A surface Ge atom (bonded to 3 Ge, and to Si of the adsorbate; 0.5 Å below the adsorbate-free surface's top heavy atom) beside the adsorbed product of the step SiH(NMe2)3 → SiH(NMe2)2* + NMe2* on bare (100)-oriented germanium surface with asymmetric dimers in a primitive (2×2) pattern (adsorbate coverage of 0.78 per nm²) was studied in r2SCAN+rVV10 (remark: the product may have lower forms), where its length of the shortest germanium–germanium bond equals 2.45 Å, its longest Ge–Ge bond length equals 2.50 Å and its surface–adsorbate Ge–Si bond length equals 2.37 Å.